{"formula": "indium gallium sulfide (InGaS2)", "sg": "R3m", "case": "ultrathin sheet, 1L nanosheet", "xc": "PBE+D3(BJ)", "formation energy [eV per atom]": -0.59}
{"formula": "potassium mercury oxide (K2HgO2)", "sg": "I4/mmm", "xc": "DFT (PBEsol)", "formation energy [eV per atom]": -1.12}
{"formula": "LaTe3", "sg": "Cmcm", "case": "sheet, 1 layer", "xc": "PET-OMat-S (machine-learned potential)", "remark": "doubtful: it includes the strain energy of another functional's geometry", "formation energy [eV per atom]": -1.08}
{"formula": "Hf2Ga intermetallic", "sg": "I4/mcm", "xc": "DFT-LDA", "remark": "doubtful: it includes the strain energy of another functional's geometry", "formation energy [eV per atom]": -0.42}
{"formula": "AgAu3Hg4Te4I4", "sg": "Pm", "xc": "DFT (PBEsol)", "formation energy [eV per atom]": -0.16}
{"formula": "niobium iridium germanide (NbIrGe)", "sg": "Pnma", "xc": "PET-OMat-S (machine-learned potential)", "formation energy [eV per atom]": -0.51}
{"formula": "Sb4Se3Te3", "sg": "Pm", "case": "sheet, 1 layer", "xc": "MACE-MPA-0+D3(BJ) (machine-learned potential)", "formation energy [eV per atom]": -0.12}
{"formula": "beta-gallium oxide", "sg": "C2/m", "xc": "DFT-LDA", "formation energy [eV per atom]": -2.25, "lab value": "formation enthalpy = -1089.1 kJ/mol (β, monoclinic)"}
{"formula": "SbTaSe4", "sg": "Cm", "xc": "PBE+D3(BJ)", "formation energy [eV per atom]": -0.38}
{"formula": "Li6La2C2SeS", "sg": "Cm", "xc": "RPBE", "remark": "doubtful: it includes the strain energy of another functional's geometry", "formation energy [eV per atom]": -0.56}
{"formula": "phosphorus triiodide (PI3)", "sg": "R-3", "xc": "DFT-LDA", "formation energy [eV per atom]": -0.45, "lab value": "PI3 (hexagonal, P63): formation enthalpy = -10.9 kcal/mol (298 K)"}
{"formula": "titanium monoselenide (TiSe)", "sg": "Pnma", "xc": "PET-OMAD-S (machine-learned potential)", "formation energy [eV per atom]": -1.22, "lab value": "TiSe (phase not stated): formation enthalpy = -222 kJ/mol (298.15 K, provisional value, uncertainty 42 kJ/mol, phase homogeneity range uncertain, calorimetry)"}
{"formula": "TiMo intermetallic", "sg": "Cmmm", "xc": "DFT-LDA", "formation energy [eV per atom]": -0.11}
{"formula": "SnGe3S2Se2", "sg": "Pm", "case": "sheet, 1 layer", "xc": "rVV10", "formation energy [eV per atom]": -0.26}
{"formula": "Mo3ReS5Se3", "sg": "Pm", "xc": "DFT-LDA", "remark": "doubtful: it includes the strain energy of another functional's geometry", "formation energy [eV per atom]": -0.79}
{"formula": "3R-NbS2", "sg": "R3m", "xc": "optB88-vdW", "formation energy [eV per atom]": -1.31, "lab value": "NbS2 (phase not stated): formation enthalpy = -356 kJ/mol (298.15 K)"}
{"formula": "HfZr3Sn4S8Se8", "case": "ultrathin sheet", "xc": "PET-MAD-S 1.6 (machine-learned potential)", "formation energy [eV per atom]": -1.03}
{"formula": "cadmium mercury sulfide (CdHg2S3)", "sg": "P3m1", "xc": "TPSS", "remark": "doubtful: it includes the strain energy of another functional's geometry", "formation energy [eV per atom]": -0.25}
{"formula": "SnHfGe2O8", "sg": "P2", "xc": "r2SCAN+rVV10", "remark": "doubtful: it includes the strain energy of another functional's geometry", "formation energy [eV per atom]": -2.38}
{"formula": "niobium vanadium arsenide (Nb5VAs2)", "sg": "P-4m2", "xc": "PET-OMAD-S (machine-learned potential)", "formation energy [eV per atom]": -0.37}
{"formula": "Si3GeO8", "sg": "C2", "xc": "revPBE", "remark": "doubtful: it includes the strain energy of another functional's geometry", "formation energy [eV per atom]": -2.14}
{"formula": "HfGeSnSiO8", "sg": "I-4m2", "xc": "DFT-LDA", "remark": "doubtful: it includes the strain energy of another functional's geometry", "formation energy [eV per atom]": -2.56}
{"formula": "Li4In3GaSe8", "sg": "R3m", "xc": "optB88-vdW", "remark": "doubtful: it includes the strain energy of another functional's geometry", "formation energy [eV per atom]": -0.83}
{"formula": "GaAlInP2As", "sg": "Cm", "xc": "DFT (PBEsol)", "formation energy [eV per atom]": -0.34}